## Cu(110) with adsorbed O<sub>3</sub> and no other surface species or termination layer, associative (non-dissociative) adsorption at 0.93 nm⁻²
rev-vdW-DF2 results
remark: at best metastable, as a reacted form is lower in r2SCAN+rVV10
min. d(O–Cu), adsorbate O to surface Cu: 1.95 Å

## amorphous In-Ga-Zn-O (In:Ga:Zn = 1:3:6), O atom (bonded to 1 In, 1 Ga and 1 Zn; to 1 In, 1 Ga and 2 Zn without the defect; 3.40 Å from the defect) at an O vacancy (charge +2; the missing O was bonded to 3 In and 1 Zn; nearest metals Zn at 2.4 Å, In at 2.4 Å, In at 2.5 Å, In at 2.7 Å and In at 2.9 Å)
r2SCAN results
remark: such values missed their lab check; a learned potential made the glass; includes a lasting rearrangement of the glass
¹⁷O quadrupole coupling constant (C_Q): 4.87 MHz
EFG asymmetry parameter η: 0.23

## IrCl(CO)<sub>3</sub> adsorbed on the mixed aluminum/iridium-terminated (110) face of IrAl already carrying 3.9 aluminum adatoms per square nanometer, surface cell area 1.02 nm²
rev-vdW-DF2 results
remark: this method missed its lab check on clean surfaces; an adsorbed state may be short-lived; it may split as it lands; the clean surface was searched harder than the layer
E<sub>ads</sub> − E<sub>ads</sub>(clean surface), positive if weaker: 0.14 eV

## amorphous In-Ga-Zn-O (In:Ga:Zn = 4:1:1), O atom (bonded to 3 In and 1 Zn; 3.58 Å from the defect) at an O vacancy (charge +2; the missing O was bonded to 2 In and 1 Ga; nearest metals In at 2.5 Å, Ga at 2.6 Å, In at 2.6 Å, In at 3.2 Å and In at 3.5 Å)
r2SCAN results
remark: such values missed their lab check; a learned potential made the glass; the sign means little, as η is near 1
¹⁷O quadrupole coupling constant (C_Q): -0.64 MHz
EFG asymmetry parameter η: 0.94

## AlAs, O–Si complex (O<sub>As</sub>–Si<sub>Al</sub>), charge 0, C3v symmetry, local vibrational mode: the 3rd highest of 8, 2-fold degenerate, in a phonon gap
r2SCAN results
remark: its lab check passed, but had no case like this; less sure, as it changed much with one k-point
isotopic shift Δν in the harmonic approximation (³⁰Si relative to ²⁸Si at the Si atom of the defect): -4.2 cm⁻¹

## La atom occupying an Cu site in amorphous Cu<sub>50</sub>Ta<sub>50</sub>, mean across local environments, one per site
r2SCAN results
remark: not checked against measurements; a learned potential made the glass; only 2 sites gave a value
energy of substitution with La and Cu chemical potentials taken from the bulk elements: 2.43 eV

## monoclinic ZrO<sub>2</sub> (space group P2<sub>1</sub>/c, monoclinic), Ti–O complex (Ti<sub>Zr</sub>–O<sub>i</sub>), in the q = 0 charge state
r2SCAN results
remark: such values missed their lab check
O 1s E<sub>B</sub>(defective) − E<sub>B</sub>(pristine) in the initial-state picture for an atom 1.1 Å from the defect centre: 2.66 eV
O 1s E<sub>B</sub>(defective) − E<sub>B</sub>(pristine) in the initial-state picture for an atom 1.5 Å from the defect centre: 1.88 eV
initial-state O 1s ΔBE referenced to the defect-free host (1 atom, distance to defect center 2.1 Å, algebraic minimum over 2 nonequivalent sites at that distance): -0.16 eV
initial-state O 1s core-level shift (CLS, binding-energy scale) from pristine bulk for one atom in the shell 2.1 Å from the defect center, higher in value of the shell's 2 site classes: 0.12 eV
O 1s E<sub>B</sub>(defective) − E<sub>B</sub>(pristine) in the initial-state picture for an atom 2.2 Å from the defect centre: 0.10 eV
O 1s E<sub>B</sub>(defective) − E<sub>B</sub>(pristine) in the initial-state picture for an atom 2.7 Å from the defect centre: 0.47 eV

## alpha-Al<sub>2</sub>O<sub>3</sub>, Ga–Si complex (Ga<sub>Al</sub>–Si<sub>Al</sub>), charge 0, spin 1/2, about C3 symmetry, nucleus: O with 1 Si at 1.81 Å and 2 Al at 1.83 to 1.88 Å, 2.36 Å from the atom with the most spin, mean of 3 alike
PBEsol on HSE06 geometries results
remark: this charge is never the stable one
¹⁷O isotropic hyperfine coupling constant: -45.9 MHz
axial component of the ¹⁷O hyperfine tensor, (A∥ − A<sub>iso</sub>)/2: -4.76 MHz
quadrupolar coupling constant χ of oxygen-17: 3.39 MHz
∫(ρ↑ − ρ↓) dV over the atom's Voronoi cell: 0.038 electrons

## bare NiSi(010), in the setting Pnma, whose b is the shortest axis, surface Si atom (bonded to 4 Ni and Si, and to C of the adsorbate; level with the adsorbate-free surface's top heavy atom; one of 2 alike) beside intact adsorbed pyrrole, coverage 0.89 per nm²
RPBE ΔSCF on r²SCAN+rVV10 geometries results
remark: its lab check passed, but had no case like this; the thin slab distorts; the surface is metastable, as it has a lower form
Si 2p3/2 binding energy (referenced to the Fermi level, calibrated to one measured line): 99.36 eV
Si 2p3/2 core-level shift with respect to the substrate line: -0.32 eV

## (101)-oriented alpha-cristobalite SiO<sub>2</sub> with 4.9 Q3 Si-OH surface sites per nm², band of the bend of OH bonded to Si (mixed with the motion of the slab's own bonds; Si-O stretch of OH bonded to Si; 2 modes per cell) at the reacting site before the step O-HfCl3* + H2O → O-HfCl2(OH)* + HCl (earlier: HfCl4 binds at O-H and loses Cl as HCl), cell area 1.6 nm²
PBEsol results
remark: such values missed their lab check in r2SCAN+rVV10; less sure, as it couples to atoms that were held
intensity-weighted mean harmonic frequency: 848 cm⁻¹

## pristine monoclinic HfO<sub>2</sub>(001), As atom (bonded to 3 H, and to Hf of the surface) of intact adsorbed AsH3, adsorption density 0.95 nm⁻²
PBEsol ΔSCF on r²SCAN+rVV10 geometries results
remark: not checked against measurements; the surface is metastable, as it has a lower form
E<sub>B</sub>(As 3d5/2) − E<sub>B</sub>(As 3d5/2 of As bonded to 3 H in gas-phase AsH<sub>3</sub>): -0.25 eV

## 3C-SiC, substitutional Fe impurity at the Si site, 3C polytype, charge +2, spin 1, about Td symmetry, nucleus: C with 4 Si at 1.88 to 1.90 Å, 4.74 Å from the atom with the most spin, mean of 12 alike
r²SCAN on HSE06 geometries results
remark: may be spin-contaminated; in a test radical the isotropic part was over 25% off the all-electron value
isotropic ¹³C hyperfine coupling constant: 0.19 MHz
dipolar ¹³C hyperfine coupling constant T (A∥ = a<sub>iso</sub> + 2T): -0.41 MHz

## CaMgSi<sub>2</sub>O<sub>6</sub> (amorphous), one H2 molecule, at one cell's bottleneck, in a ring of 4 Ca, 1 Mg, 1 Si and 6 O atoms, centred 1.93 Å from the nearest atom of the undisturbed glass, closest contact H to O 2.01 Å
r²SCAN+rVV10 results
remark: a learned potential made the glass
hop distance over the barrier: 5.0 Å
maximum host-atom displacement between the endpoints of the migration step: 0.2 Å
energy barrier for that single jump from its higher-energy side at coarser settings: 0.73 eV
migration energy E<sub>m</sub> for that individual jump from its deeper side, computed with coarser settings: 0.79 eV

## amorphous gallium-zinc oxide (1:5 Ga:Zn), Zn atom (bonded to 3 O; 2.91 Å from the defect) at interstitial H (charge +1; as a hydroxyl; nearest metals Zn at 2.4 Å, Zn at 2.5 Å, Zn at 2.6 Å, Zn at 2.6 Å and Ga at 2.8 Å)
HSE06 on r²SCAN geometries results
remark: such values missed their lab check; a learned potential made the glass
electric quadrupole interaction constant C_Q(⁶⁷Zn): 52.3 MHz

## thermal-mode ALD of HfN, step 1 HfCl<sub>4</sub>, step 2 (CH<sub>3</sub>)<sub>3</sub>CNH<sub>2</sub>, on the HfN(100) growth surface with both Hf and N in the terminating layer, doses: 10 Pa for 2 s then 100 Pa for 10 s, with 5 s purges
a mean-field microkinetic model on RPBE//rev-vdW-DF2 (worse than guessing on published processes) results
remark: this model missed its lab check; the model lacks some of a nitride's states, so a lack of growth may be false; no growth of HfN; that may be false, as this functional puts deposition too far uphill
net Hf atom uptake per ALD cycle at 400 °C: 0.00 atoms/nm²
net N atom uptake per ALD cycle at 400 °C: 0.00 atoms/nm²

## an adatom of Ga on free-standing monolayer 2H-MoTe2
HSE06 results
remark: such values missed their lab check
(0/+1) thermodynamic transition level above the valence band edge: 0.93 eV
(0/+1) thermodynamic transition level below the conduction band edge: 0.63 eV
(+1/0) transition level referenced to vacuum: -4.28 eV

## β-Si<sub>3</sub>N<sub>4</sub>(0001) with 6.0 OH and 6.0 NH per nm², after replacing 2.0 OH per nm² by Br, reaction OH(surface) + HBr(g) → Br(surface) + H2O(g), 1.50 nm² surface cell
RPBE//r²SCAN+rVV10 results
remark: not checked against measurements; the starting surface has a lower form
average reaction energy from zero to this coverage: 0.34 eV
incremental reaction energy, averaged from 0.7 per nm² up to this coverage: 0.32 eV

## near-interface V_Si at SiO<sub>2</sub>/4H-SiC(1-100), 3.7 Å inside the 4H-SiC as measured from interface 1, site with 4 bonds to C
HSE06 results
remark: one site in one model; this method missed its lab check
(-2/-3) charge transition level above the VBM of amorphous SiO<sub>2</sub>: 5.01 eV
trap depth below the conduction band of amorphous SiO<sub>2</sub>, -2/-3 transition: 2.46 eV

## HfZrO<sub>4</sub> (space group Pc, monoclinic), F–Ta complex (F<sub>O</sub>–Ta<sub>Hf</sub>), polar o-phase, (001) planes stacked Hf/Zr/Hf/Zr, q = -1, spin state S = 1/2, O site with a first shell of 2 Hf + 2 Zr at d<sub>avg</sub> = 2.19 Å, local symmetry ~C1
HSE06 results
remark: this charge is never the stable one
total fluorine spin population: 0.01 electrons
total hafnium spin population: 0.05 electrons
total oxygen spin population: 0.26 electrons
total tantalum spin population: 0.58 electrons
total zirconium spin population: 0.10 electrons

## ruthenium interstitial in amorphous WO<sub>3</sub>, charge state 0, averaged over the lowest-energy site in each cell
r2SCAN results
remark: this method missed its lab check; a learned potential made the glass; charge or spin leaves the guest in some cells
minimum interatomic distance to Ru: 1.91 Å

## amorphous In-Ga-Zn-O (In:Ga:Zn = 1:2:1), O atom (neighbours Ga at 1.87 Å (which has 5 O), Ga at 1.88 Å (3 O), In at 2.08 Å (5 O); 2.57 Å from the defect) at an O vacancy (charge 0; the missing O was bonded to 1 In and 2 Ga; nearest metals Ga at 1.6 Å, Ga at 1.6 Å, In at 2.9 Å, Ga at 3.1 Å and Zn at 3.1 Å)
r²SCAN with a full core hole results
remark: such values missed their lab check; a learned potential made the glass
change in oxygen K-edge X-ray absorption onset energy from that of the same atom without the defect: -0.39 eV
E<sub>centroid</sub>(with defect) − E<sub>centroid</sub>(without defect) for the same atom's O K-edge absorption: -0.05 eV

## Mo/o-Hf<sub>0.5</sub>Zr<sub>0.5</sub>O<sub>2</sub>/Mo stack in short circuit ((001)-oriented Pca2_1 film, (110)-oriented metal), 8 cation planes thick, ordered alloy, bcc Mo strained to fit the film, abrupt single-domain model, polarization counted from cubic fluorite, with 1/6 O removed for each outermost cation at its top interface
r²SCAN+rVV10 results
remark: not checked against measurements; such voltages were far off in lab checks, mostly with the wrong sign
built-in potential V<sub>bi</sub> (n-type Schottky barrier at the top electrode minus that at the bottom, at D = 0): 0.08 V

## O-vacancy defect near the HfO<sub>2</sub>(100) (orthorhombic)/SiO<sub>2</sub> (amorphous) interface, 4.4 Å into the amorphous SiO2 from interface 1, at a site bonded to 2 Si, Fermi level at the VBM of orthorhombic HfO2, against O2 molecules
r2SCAN results
remark: one site in one model; not checked against measurements
E<sub>f</sub> (q = +1): 2.65 eV
E<sub>f</sub> (q = 0): 6.10 eV

## InN(0001)-2×2, N adatom structure, H-covered, reaction CH3(g) + H* → CH4(g) (abstraction by a radical) at a surface N adatom, 1.30 nm² surface cell
r²SCAN+rVV10 results
remark: an electron probably moves on adsorption; the surface has already gained unpaired spins
ΔE<sub>ZPE</sub> of the intrinsic activation barrier (adsorbed state → TS): -0.14 eV
ΔE<sub>ZPE</sub> of adsorption, prior to reaction: 0.11 eV